ZrYCl2, two-dimensional structure, +1.2% equibiaxial in-plane strain
functional: r²SCAN
calculated band-gap energy: 0.00 eV

MoTiNa2O6 (space group R3, rhombohedral), (0001)-plane biaxial strain: +1.5%
functional: GGA-PBEsol
atomic volume: 11.5 Å^3/atom

ordered In0.8Al0.2P (space group Imm2, orthorhombic), under 2 GPa
functional: GLLB-SC
electron effective mass m*: 0.12 m_e

Al4Ga2NSb5 (space group P3m1, trigonal)
functional: GGA-PBE
density of states within about 0.4 eV of the Fermi energy: 0.155 states/eV per atom

B3P2As (space group Cm, monoclinic)
functional: r²SCAN
reciprocal of the direction-averaged inverse hole effective mass: 0.322 m_e

CuNiRh (space group P3m1, trigonal), at the lattice parameters of CoNiCu
functional: r²SCAN
calculated band-gap energy: 0.00 eV

ZnSc2Si (space group P4/mmm, tetragonal), under 3 GPa
functional: GGA-PBEsol
volumetric strain: -3.137 %

Bi4InAu3 (space group P-3m1, trigonal)
functional: PET-MAD-S 1.6 (machine-learned potential)
elastic stiffness c44: 19.77 GPa

hafnium diselenide, two-dimensional structure
functional: GGA-PBEsol
average in-plane Young's modulus of the sheet: 70.06 N/m

NbFeCaBaO6 (space group F-43m, cubic)
functional: revPBE
largest on-site spin moment: 3.822 μB

MoSnS2Se2, two-dimensional structure
functional: GGA-PBE
remark: doubtful
density of states within about 0.2 eV of the Fermi energy: 0.409 states/eV per atom

wurtzite GaN (space group P63mc), +3.6% biaxial strain in the (11-20) plane
functional: GGA-PBEsol
lattice parameter along the a axis: 3.253 Å
lattice parameter c: 5.370 Å
crystallographic density D_x: 5.811 g/cm3
mean nearest-neighbor separation: 1.967 Å
min. Ga–1NN distance: 1.967 Å
longest Ga–X distance (X = first-shell neighbor): 2.005 Å
experimental value: unstrained GaN (P63mc): a = 3.189, c = 5.186 Å (300 K); unstrained GaN (wurtzite, P63mc): density = 6.15 g/cm³ (300 K)